1. Cs₂GeF₂Cl₄ [No. 139], at 1 GPa: HSE06 theoretical smallest direct gap 4.391 eV
2. calcium thioaluminate (CaAl₂S₄) [No. 166]: PBEsol+D3(BJ) hole mass (harmonic mean over directions) 0.748 m_e